First-principles data

Q: What does SCAN+rVV10 give for SnTe$_{2}$ (P-3m1, no. 164) (remark: doubtful: it relaxed to a cell whose proportions differ from the given one's by over 8%)?
A: The density of states within about 0.2 eV of the Fermi level is 0.525 states/eV per atom and the mean Fermi velocity is 9.707 10⁵ m/s.